DFT results

According to LAK ΔSCF on r²SCAN geometries, an In atom (neighbours O at 2.06, 2.12, 2.14, 2.16 and 2.17 Å; nearest metal In at 3.19 Å) in amorphous oxide of In and Zn in the atomic ratio 5:1 (non-defective cell, melt-quench realization 3) (remark: not checked against measurements; a learned potential made the glass) has a ΔBE(In 3d) relative to the In mean in the defect-free film of -0.14 eV.

At the r²SCAN-D4/SMD//B3LYP-D4 level, the aqueous cleavage of the Si-N bond of SiF3-N(SiH3)2 (a cluster model of silicon nitride) by HF2⁻ (1 further explicit water, etchant at 1 mol/L, associative path) (remark: this method missed its lab check; with so few waters the separated reactants lie too high, so the etchant seems too reactive) shows a G(reactant complex) − G(separated reactants) at 25 °C of 33.2 kJ/mol, a free energy of intermediate 1 (adduct) at 25 °C with respect to the separated reactants of -25.8 kJ/mol, a TS2 free energy at 25 °C referenced to infinitely separated reactants (Si-O bond forming, 2 H transfers) of 18.1 kJ/mol, a G_rel of intermediate 2 (adduct, 25 °C, reference: reactants at infinite separation) of -33.2 kJ/mol, a free energy of the third transition state (Si-N bond breaking) with respect to the isolated reactants at 25 °C of -32.9 kJ/mol and a Gibbs free energy of the product complex relative to the separated reactants at 25 °C of -73.6 kJ/mol.

According to hybrid DFT (HSE06), a Fe_Hf center in HfO4Si in I4_1/amd (charge -2, spin 2, about D2d symmetry, nucleus: O with 1 Si at 1.60 Å and 1 Hf at 2.03 Å, 2.39 Å from the atom with the most spin, mean of 4 alike) has a local p-channel spin population (PAW-sphere projection) of 0.017 electrons.

According to HSE06 (relaxed in HSE06), F on O's site in amorphous InGaZnO4 of low density (4.75 g/cm³) (at an O site originally bonded to Ga at 1.88 Å, Zn at 2.01 Å, In at 2.26 Å, In at 2.45 Å) (remark: a learned potential made the glass; not checked against measurements; one site in one model; includes a lasting rearrangement of the glass) has a Fermi level, counted upwards from the conduction band minimum, at which the ion takes two electrons and parts into a neutral O vacancy and a distant ion (charge +1) of 0.52 eV.

According to PBEsol on HSE06 geometries, As on N's site next to Fe on Ga's site in wurtzite GaN in P63mc (charge -1, spin 2, about C1 symmetry, nucleus: Ga with 4 N at 1.94 to 1.95 Å, 4.64 Å from the atom with the most spin) has a ⁶⁹Ga quadrupole coupling constant of 1.24 MHz and a Voronoi atomic spin population ρ of 0.012 electrons.

According to RPBE//rev-vdW-DF2, N(CH3)2 ligand loss, Mo((CH3)3CN)2(N(CH3)2)2* → Mo((CH3)3CN)2(N(CH3)2)* + N(CH3)2*, on the (321) surface of molybdenum carrying 9.0 preadsorbed NH per nm² (simulation cell of 1.67 nm² in the surface plane) (remark: the layer rearranges into a higher form than its reference, and a lower one may exist; the search may have missed a lower arrangement of the layer; any barrier to entering the layer is left out) has a TS energy vs. gas-phase reactant of 1.33 eV.

According to DFT (r2SCAN), a W_i center in monoclinic HfO2 in P2_1/c (total magnetic moment 1 μB for q = +3 and 0 μB for q = +2) (remark: such energies were too low in their lab check) has a photon energy of vertical emission on electron capture at charge +3, if radiative of 1.38 eV and a vertical defect-to-conduction-band transition energy, initial charge +2 of 3.00 eV.

At the hybrid DFT (HSE06) level, a Ga_Mg center in MgO in Fm-3m (charge 0, spin 1/2, about Oh symmetry, nucleus: Mg with 6 O at 2.10 to 2.11 Å, 5.16 Å from the atom with the most spin, mean of 24 alike) (remark: this charge is never the stable one; the isotropic part lacks core polarization) shows a ²⁵Mg principal hyperfine coupling constant of smallest magnitude of -0.46 MHz, a ²⁵Mg HFC principal component Aii (middle in magnitude) of -0.47 MHz and a largest-magnitude principal value of the ²⁵Mg hyperfine tensor of -0.56 MHz.

At the HSE06-D3(BJ)//r²SCAN+rVV10 level, the etch step (*Si)2(*SiF)SiF + Cl2(g) → (*Si)2SiClF + *SiClF (Cl2 breaking the Si-Si dimer bond) on Si(100)-(2×1), with one F on each dimer atom (1.18 nm² cell) (remark: its k-points omit Γ, so the gap may be too wide) shows a calculated band gap of the thin slab before the reaction step, including surface states of 1.88 eV, a vacuum-aligned HOMO level of the starting slab of -7.13 eV, a vacuum-referenced lowest unoccupied eigenvalue of the slab prior to the step of -5.25 eV and a calculated E_gap (thin slab, incl. surface states, TS) of 1.70 eV.

At the r²SCAN+rVV10 with HSE06 band edges level, a Rh_Cd center in wurtzite CdSe in P6_3mc shows a zero-phonon line (ZPL) for electron capture at q = +1 of 1.14 eV, a relaxation energy for electron capture in charge state +1 of 0.26 eV, an average vibrational quantum for electron capture by a centre of charge +1 of 21 meV, a Huang–Rhys factor (lower bound) for electron capture in the +1 charge state of 12.5, a classical electron capture barrier for charge state +1 of 0.75 eV and a photoluminescence linewidth at 300 K for recombination of a conduction-band electron with the defect in charge state +1 of 0.28 eV.

According to r²SCAN on HSE06 geometries, the Sc_Hf–V_O center in HfO4Zr in Pc (polar orthorhombic phase, Hf and Zr in alternate (001) planes, charge +2, spin 1/2, on the O site with 2 Hf and 1 Zr at a mean 2.11 Å, about C1 symmetry, nucleus: O with 1 Hf at 2.09 Å and 2 Zr at 2.10 to 2.16 Å, 2.6 Å from the atom with the most spin) has a quadrupolar coupling constant χ of oxygen-17 of 1.14 MHz and a Voronoi atomic spin population ρ of 0.046 electrons.

At the DFT (r2SCAN) level, Al on Y's site next to a vacancy of O in cubic Y2O3 in Ia-3 (charge 0, on the Y site with 6 O at 2.25 to 2.33 Å) (remark: such values missed their lab check, which had only other elements) shows an initial-state Y 3d BE shift vs. pristine bulk (one atom, 5.0 Å from defect center) of 0.24 eV.

According to one-shot HSE06 on r²SCAN+rVV10 orbitals and geometries, a freestanding ZrO2 membrane with (111) faces and 5 cation layers, derived from the cubic Fm-3m polymorph (2 O replaced by 2 F apiece on each surface per 45 Å² cell) (remark: not checked against measurements; the film left that phase as it relaxed, and what it became depends on the search; the bare film was held to its symmetry) has a ΔE per O → 2 F exchange vs. the bare slab (HF in, H2O out, negative if favorable) of -2.258 eV.

At the r²SCAN molecular dynamics level, the recoil ejection of Si(OH) from the surface of Si0.5Ge0.5(100), mixed dimers with OH on Si and H on Ge, on alternate sides of the dimer row (one trajectory at a recoil energy of 8.413 eV, collective outward-normal kick to Si(OH), 2 Si-Si and 1 Si-Ge surface bonds, Si 2.18 Å below the highest atom, 1.22 nm² cell, 0 K) shows a Δr_max of the slab atoms as the ejected Si(OH) comes clear of 1.56 Å.

According to HSE06 ΔSCF on r²SCAN+rVV10 geometries, a C atom (in a molecule with no bond to the surface; bonded to 3 H and Si; one of 3 alike) of intact adsorbed SiMe3(NMe2) on amorphous SiO2 with 4.1 OH groups/nm² (adsorbate coverage of 0.69 per nm²) (remark: not checked against measurements; one small patch, and a learned potential made the glass; the surface is metastable, as it has a lower form) has a C 1s CLS (reference: C bonded to 3 H and 1 Si in gaseous TMSDMA) of -0.24 eV.

According to PBEsol on HSE06 geometries, the Hf_Al–Mg_Al center in wurtzite AlN (charge +1, spin 1/2, about Cs symmetry, nucleus: Al with 4 N at 1.87 to 1.91 Å, 1.91 Å from the atom with the most spin) (remark: the isotropic part lacks core polarization) has an a_iso(²⁷Al) of -16.0 MHz and a b(²⁷Al) = (A∥ − A_iso)/2 of 0.59 MHz.